Formula	Space group	Case	Theory	Remark	Result
Rh3NiAl6	P3m1	(11-20) surface, 4.1 Å film	r2SCAN	-	mean distance to the nearest neighbour 2.451 Å; distance between the film's outermost nuclei 2.130 Å; shortest distance between two atoms 2.404 Å
CrV4Ti (010) surface	C2/m	10.4 Å thick layer	HSE06	doubtful: it includes the strain energy of another functional's geometry	surface energy 2.45 J/m²